amorphous SiAlOxNy (Si:Al = 95:5, O:N = 50:50) by r²SCAN+rVV10 (remark: a learned potential made the glass) -> harmonic heat capacity (100 K) 0.198 J/(g K), harmonic heat capacity (150 K) 0.351 J/(g K), harmonic heat capacity (200 K) 0.489 J/(g K), harmonic heat capacity (250 K) 0.608 J/(g K), harmonic heat capacity (300 K) 0.709 J/(g K), harmonic heat capacity (400 K) 0.862 J/(g K)
amorphous In92Hf8 oxide by r²SCAN+rVV10 (remark: a learned potential made the glass) -> harmonic heat capacity (500 K) 0.400 J/(g K), harmonic heat capacity (600 K) 0.411 J/(g K)
amorphous Cu₀.₆₆Ni₀.₁₉P₀.₁₅ by r²SCAN (remark: a learned potential made the glass) -> harmonic heat capacity (500 K) 0.420 J/(g K), harmonic heat capacity (600 K) 0.424 J/(g K)
amorphous Ge₀.₁Sb₀.₂₃Se₀.₆₇ by r²SCAN+rVV10 (remark: a learned potential made the glass) -> harmonic heat capacity (100 K) 0.207 J/(g K), harmonic heat capacity (150 K) 0.241 J/(g K), harmonic heat capacity (200 K) 0.257 J/(g K), harmonic heat capacity (250 K) 0.266 J/(g K), harmonic heat capacity (300 K) 0.271 J/(g K), harmonic heat capacity (400 K) 0.276 J/(g K)
amorphous Ba34Ti7Te59 oxide by r²SCAN+rVV10 (remark: a learned potential made the glass) -> harmonic heat capacity (100 K) 0.195 J/(g K), harmonic heat capacity (150 K) 0.255 J/(g K), harmonic heat capacity (200 K) 0.297 J/(g K), harmonic heat capacity (250 K) 0.328 J/(g K), harmonic heat capacity (300 K) 0.351 J/(g K), harmonic heat capacity (400 K) 0.381 J/(g K)
amorphous Ge35Sb15S50 by r²SCAN+rVV10 (remark: a learned potential made the glass) -> harmonic heat capacity (100 K) 0.245 J/(g K), harmonic heat capacity (150 K) 0.310 J/(g K), harmonic heat capacity (200 K) 0.348 J/(g K), harmonic heat capacity (250 K) 0.369 J/(g K), harmonic heat capacity (300 K) 0.382 J/(g K), harmonic heat capacity (400 K) 0.397 J/(g K)
amorphous Zr51P20Ta19Cu10 by r²SCAN (remark: a learned potential made the glass) -> harmonic heat capacity (500 K) 0.260 J/(g K), harmonic heat capacity (600 K) 0.262 J/(g K)
amorphous Ta₀.₈₂Zr₀.₁Si₀.₀₈O₂.₄₁ by r²SCAN+rVV10 (remark: a learned potential made the glass) -> harmonic heat capacity (500 K) 0.374 J/(g K), harmonic heat capacity (600 K) 0.389 J/(g K)
amorphous Si76B24 oxynitride with 5% N by r²SCAN+rVV10 (remark: a learned potential made the glass) -> harmonic heat capacity (100 K) 0.265 J/(g K), harmonic heat capacity (150 K) 0.416 J/(g K), harmonic heat capacity (200 K) 0.546 J/(g K), harmonic heat capacity (250 K) 0.659 J/(g K), harmonic heat capacity (300 K) 0.755 J/(g K), harmonic heat capacity (400 K) 0.906 J/(g K)
amorphous Ga91Mg9 oxide by r²SCAN+rVV10 (remark: a learned potential made the glass) -> harmonic heat capacity (100 K) 0.205 J/(g K), harmonic heat capacity (150 K) 0.312 J/(g K), harmonic heat capacity (200 K) 0.396 J/(g K), harmonic heat capacity (250 K) 0.460 J/(g K), harmonic heat capacity (300 K) 0.508 J/(g K), harmonic heat capacity (400 K) 0.571 J/(g K)
amorphous Al38Si28Sr20Hf14 oxynitride with 22% N by r²SCAN+rVV10 (remark: a learned potential made the glass) -> harmonic heat capacity (100 K) 0.190 J/(g K), harmonic heat capacity (150 K) 0.288 J/(g K), harmonic heat capacity (200 K) 0.370 J/(g K), harmonic heat capacity (250 K) 0.437 J/(g K), harmonic heat capacity (300 K) 0.490 J/(g K), harmonic heat capacity (400 K) 0.565 J/(g K)
amorphous Ni₀.₆₉La₀.₂₅P₀.₀₆ by r²SCAN (remark: a learned potential made the glass) -> harmonic heat capacity (100 K) 0.221 J/(g K), harmonic heat capacity (150 K) 0.266 J/(g K), harmonic heat capacity (200 K) 0.288 J/(g K), harmonic heat capacity (250 K) 0.300 J/(g K), harmonic heat capacity (300 K) 0.306 J/(g K), harmonic heat capacity (400 K) 0.314 J/(g K)
amorphous Ge₀.₃₂As₀.₀₇Se₀.₆₁ by r²SCAN+rVV10 (remark: a learned potential made the glass) -> harmonic heat capacity (500 K) 0.318 J/(g K), harmonic heat capacity (600 K) 0.320 J/(g K)
amorphous Zr60B26Ta14 by r²SCAN (remark: a learned potential made the glass) -> harmonic heat capacity (100 K) 0.166 J/(g K), harmonic heat capacity (150 K) 0.209 J/(g K), harmonic heat capacity (200 K) 0.235 J/(g K), harmonic heat capacity (250 K) 0.252 J/(g K), harmonic heat capacity (300 K) 0.263 J/(g K), harmonic heat capacity (400 K) 0.277 J/(g K)
amorphous Zr₀.₆₇Ti₀.₃₃ by r²SCAN (remark: a learned potential made the glass; some cells are partly ordered) -> harmonic heat capacity (100 K) 0.228 J/(g K), harmonic heat capacity (150 K) 0.274 J/(g K), harmonic heat capacity (200 K) 0.294 J/(g K), harmonic heat capacity (250 K) 0.304 J/(g K), harmonic heat capacity (300 K) 0.310 J/(g K), harmonic heat capacity (400 K) 0.316 J/(g K)
amorphous W₀.₃₃Ni₀.₂₅B₀.₁₇P₀.₂₅ by r²SCAN (remark: a learned potential made the glass) -> harmonic heat capacity (100 K) 0.136 J/(g K), harmonic heat capacity (150 K) 0.184 J/(g K), harmonic heat capacity (200 K) 0.215 J/(g K), harmonic heat capacity (250 K) 0.236 J/(g K), harmonic heat capacity (300 K) 0.250 J/(g K), harmonic heat capacity (400 K) 0.266 J/(g K)